{"formula": "Pd12SiBi3", "sg": "P4/mmm", "xc": "r2SCAN meta-GGA", "silicon electric field gradient (Vzz) [×10²¹ V/m²]": -0.75, "EFG asymmetry parameter η at the Si site": 0.00}
{"formula": "Mg4Au2Ge", "sg": "R-3m", "xc": "r2SCAN meta-GGA", "N(EF) including spin-orbit coupling [per eV per atom]": 0.29}
{"formula": "HfNiIr2", "sg": "P4/mmm", "xc": "r2SCAN meta-GGA", "bulk elastic modulus [GPa]": 262}
{"formula": "Rb3Tl3GeO8", "sg": "R-3m", "xc": "r2SCAN meta-GGA", "electron density-of-states effective mass [m₀]": 0.33, "electron effective density of states (Nc) at 300 K [cm⁻³]": 4.7e+18, "energy difference between the first and second conduction bands [eV]": 2.22, "hole effective mass mp* [m₀]": 2.0, "valence band DOS mass [m₀]": 2.4, "valence band effective density of states Nv at 300 K [cm⁻³]": 9.3e+19}
{"formula": "PbZn(SO4)2", "sg": "R-3", "xc": "r2SCAN shifted to the HSE06 gap", "refractive index at 589 nm (E ⊥ c)": 1.85, "nc(589 nm)": 1.82}
{"formula": "BaPd2InGe", "sg": "P4/nmm", "xc": "r2SCAN meta-GGA", "interband part of Im ε(ω) at a photon energy of 0.5 eV": 64, "interband part of Im ε(ω) at a photon energy of 0.75 eV": 47, "interband part of Im ε(ω) at a photon energy of 1 eV": 37, "interband part of Im ε(ω) at a photon energy of 1.25 eV": 21, "interband part of Im ε(ω) at a photon energy of 1.5 eV": 16, "interband part of Im ε(ω) at a photon energy of 2 eV": 12}
{"formula": "Ag2AuTe3", "sg": "Immm", "xc": "r2SCAN meta-GGA", "density of states at the Fermi energy [per eV per atom]": 0.47}
{"formula": "K2MnSe3", "sg": "C2/c", "xc": "r2SCAN+rVV10", "calculated energy gap Eg in the insulating spin channel [eV]": 1.37}
{"formula": "C10H10CdCl2N2S2", "sg": "Fdd2", "xc": "r2SCAN+rVV10", "magnitude of the Cl quadrupole coupling constant [MHz]": 18.4, "highest ν_NQR(Cl) [MHz]": 9.45}
{"formula": "Cs2Mn3Cl8", "sg": "C2/m", "xc": "r2SCAN+U+rVV10", "cesium electric field gradient (Vzz) [×10²¹ V/m²]": -12.1, "EFG asymmetry parameter η at the Cs site": 0.29, "magnitude of the Cs quadrupole coupling constant [MHz]": 1.00, "highest ν_NQR(Cs) [MHz]": 0.213}
{"formula": "ordered Mg0.5Cd0.5S", "sg": "P4/mmm", "xc": "r2SCAN meta-GGA", "mean Mg Bader volume [Å³]": 6.1, "mean Cd Bader volume [Å³]": 15.6, "mean S Bader volume [Å³]": 27.4}
{"formula": "Ag2ZrSe3", "sg": "P1", "xc": "r2SCAN meta-GGA", "VB1–VB2 splitting [eV]": 0.15}
{"formula": "thulium titanate", "sg": "Fd-3m", "xc": "r2SCAN meta-GGA", "titanium electric field gradient (Vzz) [×10²¹ V/m²]": 5.17, "EFG asymmetry parameter η at the Ti site": 0.00, "magnitude of the Ti quadrupole coupling constant [MHz]": 30.9, "highest ν_NQR(Ti) [MHz]": 6.61}
{"formula": "Na2Y(CO3)F3", "sg": "Pbca", "xc": "r2SCAN meta-GGA", "volume [Å3/atom]": 12}
{"formula": "Li2ZnSi", "sg": "P63/mmc", "xc": "r2SCAN meta-GGA", "remark": "metallic, and in good metals electrons carry most of the heat", "B/G": 1.07, "longitudinal speed of sound [km s⁻¹]": 6.23, "transverse speed of sound [km s⁻¹]": 4.02, "Debye-averaged speed of sound [km s⁻¹]": 4.41, "Debye temperature [K]": 525, "theoretical minimum κL [W/mK]": 1.3}
{"formula": "PbBiO2I", "sg": "Cmcm", "xc": "r2SCAN shifted to the HSE06 gap", "zero-frequency electronic refractive index": 2.45, "ion-clamped dielectric constant": 6.00, "589 nm refractive index": 2.59, "zero-frequency electronic birefringence Δn(0)": 0.123, "589 nm birefringence": 0.148, "Abbe value": 14}
{"formula": "six-layer hexagonal barium ruthenate", "xc": "r2SCAN meta-GGA", "R(450 nm) [%]": 18, "R(550 nm) [%]": 16, "R(633 nm) [%]": 10, "R(650 nm) [%]": 10}
{"formula": "CaV2O(PO4)2", "sg": "Pnma", "xc": "r2SCAN+U", "T_Curie [K]": 27, "T_MFA [K]": 113, "Curie–Weiss temperature [K]": 111, "width of the magnon spectrum [meV]": 49, "quadratic spin-wave dispersion coefficient [meV Å²]": 17, "exchange stiffness [pJ/m]": 0.16}
{"formula": "Sb3TeS6", "sg": "P21/m", "xc": "HSE06 hybrid DFT", "calculated band gap including spin-orbit coupling [eV]": 0.00}
{"formula": "Sr2BiF", "sg": "Cmce", "xc": "r2SCAN+rVV10", "electron m* (∥ c) [m₀]": 0.14, "effective mass of electrons along the crystallographic a axis [m₀]": 0.15, "electron effective mass along [010] [m₀]": 0.26}
{"formula": "Sr2La3Sn4", "sg": "P21/c", "case": "119Sn nuclear gamma resonance (NGR) spectrum", "xc": "r2SCAN meta-GGA", "average Mössbauer isomer shift (IS) referenced to CaSnO3 or SnO2 [mm/s]": 1.93}
{"formula": "C9H21ClF3N3Si", "sg": "R3c", "xc": "r2SCAN+rVV10", "B/G": 1.97, "longitudinal speed of sound [km s⁻¹]": 3.81, "transverse speed of sound [km s⁻¹]": 2.10, "Debye-averaged speed of sound [km s⁻¹]": 2.34, "Debye temperature [K]": 345, "theoretical minimum κL [W/mK]": 1.1}
{"formula": "NaYCu2P2", "sg": "P-3m1", "xc": "r2SCAN meta-GGA", "volume [Å3/atom]": 18}
{"formula": "Au(O2)F4", "sg": "P-1", "xc": "r2SCAN+rVV10 shifted to the HSE06 gap", "RI at 589 nm (31° from the c axis)": 0.50, "RI at 589 nm (vibration direction 16° from a)": 0.62, "refractive index at 589 nm in a direction 24° from the b axis": 1.72}
{"formula": "Sr2Fe(BO3)2", "sg": "C2/m", "xc": "r2SCAN+U", "shortest B–O bond length [Å]": 1.37, "shortest Fe–O bond length [Å]": 2.11, "shortest Sr–O bond length [Å]": 2.59}
{"formula": "AgCu3F7", "sg": "P-1", "xc": "r2SCAN shifted to the HSE06 gap", "zero-frequency electronic refractive index": 1.65, "ion-clamped dielectric constant": 2.73, "589 nm refractive index": 1.69, "zero-frequency electronic birefringence Δn(0)": 0.135, "589 nm birefringence": 0.160, "Abbe value": 18}
{"formula": "NiCuGaAl", "sg": "F-43m", "xc": "r2SCAN meta-GGA", "interband part of Im ε(ω) at a photon energy of 3 eV": 12, "interband part of Im ε(ω) at a photon energy of 5 eV": 15}
{"formula": "RbTlCaBr6", "sg": "P-31c", "xc": "HSE06 hybrid DFT", "calculated band-gap energy [eV]": 2.8}
{"formula": "SrSnCl4", "sg": "I-4m2", "xc": "r2SCAN with spin–orbit coupling", "energy separation of the spin-split valence bands [meV]": 0.00, "conduction-band spin splitting [meV]": 9, "spin-splitting coefficient αCB [eV Å]": 0.28}
{"formula": "Nb4CoGa", "sg": "P4/mcc", "xc": "r2SCAN meta-GGA", "heat of formation [eV/atom]": -0.2}
{"formula": "K2CdBr2F2", "sg": "I4/mmm", "xc": "r2SCAN+rVV10", "bromine electric field gradient (Vzz) [×10²¹ V/m²]": 16.6, "EFG asymmetry parameter η at the Br site": 0.00, "magnitude of the Br quadrupole coupling constant [MHz]": 124, "highest ν_NQR(Br) [MHz]": 62.1, "fluorine electric field gradient (Vzz) [×10²¹ V/m²]": 7.32, "EFG asymmetry parameter η at the F site": 0.28}
{"formula": "Sc2Zn3Sn3", "sg": "Pmmm", "xc": "r2SCAN meta-GGA", "density of states at the Fermi energy [per eV per atom]": 0.40}